Computed values

Calculations on Ge<sub>2</sub>ZrSnO<sub>6</sub> (space group R3m) ((10-10) biaxial strain, ε<sub>∥</sub> = +2%, ε<sub>⊥</sub> = 0) with LDA (remark: doubtful) yield a hole mass (harmonic mean over directions) of 2.039 m_e.

Calculations on a freestanding sheet of ordered In<sub>0.75</sub>Ga<sub>0.25</sub>Se<sub>0.75</sub>S<sub>0.25</sub> with LDA (remark: doubtful) yield a hole mass (harmonic mean over directions) of 6.662 m_e.